* W(110) (clean surface), reaction Ru(chd)(CO)3 → C9H7O3Ru* + H* (by C-H scission; Ru(chd)(CO)3 = tricarbonyl(1,3-cyclohexadiene)ruthenium), 1.13 nm² cell: RPBE//r2SCAN+rVV10 (remark: not checked against measurements) energy of the adsorbed products relative to the separated reactants -2.13 eV
* the reaction CHCO* → CH* + CO* on Ru(10-11): rev-vdW-DF2 (remark: not checked against measurements) reaction energy with each species adsorbed separately -1.21 eV
* Cl atom transfer from adsorbed SiCl2N(CH3)2 to the Si-terminated C54-TiSi2(111) surface, leaving SiClN(CH3)2*: RPBE//rev-vdW-DF2 (remark: not checked against measurements) reaction energy with each species adsorbed separately 0.33 eV
* a-SiO2 (4.1 OH/nm²), reaction [C2HN3]H* + RuO4 → [C2HN3]ORuO2(OH)* at a full inhibitor layer of 1,2,4-triazole (bound by triazole + OH* → C2H2N3* + H2O; 3.4 per nm²), less one molecule per cell,, 1.45 nm² cell: rev-vdW-DF2//r2SCAN+rVV10 (remark: not checked against measurements; one patch of a glass that a learned potential made; the slab has a lower form) energy of the adsorbed products relative to the separated reactants -1.38 eV
* Cu(111) (clean surface), reaction Co(CO)3(NO) → Co(CO)2(NO)* + CO*, 0.88 nm² cell: rev-vdW-DF2//r2SCAN+rVV10 (remark: not checked against measurements) energy of the adsorbed products relative to the separated reactants -1.15 eV
* reaction Ta(N(CH3)2)3(NH)* + H* → Ta(N(CH3)2)2(NH)* + HN(CH3)2* on N-terminated ε-TaN(10-11): optB88-vdW//rev-vdW-DF2 (remark: this method puts whole depositions too far uphill) reaction energy with each species adsorbed separately 0.00 eV
* SiF2I2* → SiFI2* + F* on the Si-terminated tetragonal MoSi2(112) surface: RPBE//rev-vdW-DF2 (remark: not checked against measurements) reaction energy with each species adsorbed separately -1.12 eV
* the reaction CH3CH* → CH3C* + H* on Si-terminated PtSi(011) (axes b < a < c): r2SCAN+rVV10//rev-vdW-DF2 (remark: not checked against measurements; the surface itself rearranges) reaction energy with each species adsorbed separately 0.20 eV
* Si(100) 2×1 with both atoms of every dimer bearing one H, etch step (*Ge)(*Si)(*SiH)SiH + F2(g) → (*Ge)(*SiH)SiHF + *SiF (F2 breaking the Si-Si back bond; Ge in place of one of the site's Si neighbours), 1.18 nm² cell: RPBE//r2SCAN+rVV10 (remark: not checked against measurements) energy change from the separated reactants to the product -6.05 eV
* Mo(110) (clean surface), reaction C2H3O* → CH3* + CO* at a full inhibitor layer of acetic acid (bound by AcOH → C2H3O* + O* + ½ H2; 3.9 per nm²), 1.54 nm² cell: optB88-vdW//r2SCAN+rVV10 (remark: r2SCAN+rVV10 missed its lab check on layers' densities and losses; the products may lie far above their lowest places) reaction energy with products adsorbed 0.97 eV
* (0001) surface of β-Si3N4 covered by 6.0 NH2 and 6.0 NH per nm², reaction N-H* + N-Hf(NH2)3* → (N)2Hf(NH2)2* + NH3 (condensation; following N-H* + HfCl4 → N-HfCl3* + HCl and then N-HfCl3* + NH3 → N-HfCl2(NH2)* + HCl and then N-HfCl2(NH2)* + NH3 → N-HfCl(NH2)2* + HCl and then N-HfCl(NH2)2* + NH3 → N-Hf(NH2)3* + HCl; the grafted Hf is bonded to one N and two NH2 of the surface), 1.50 nm² cell: HSE06-D3(BJ)//r2SCAN+rVV10 (remark: not checked against measurements) overall reaction energy, products separated -0.02 eV, best-site reaction energy, products separated -0.06 eV, E_rxn, adsorbed final state, no desorption -0.37 eV, desorption energy of the gas-phase product 0.35 eV
* reaction SiC* → C* + Si* on Al-terminated θ-CuAl2(001): optB88-vdW//rev-vdW-DF2 (remark: not checked against measurements) reaction energy with each species adsorbed separately -0.38 eV